DFT results

When Zr2Nb2AlGa (Cmcm, #63) is calculated with r2SCAN+SOC (remark: doubtful: the cell and its end members may not have kept one structure), the energy of mixing from ZrNbGa and ZrNbAl in the I4/mmm structure is 1.857 meV/atom.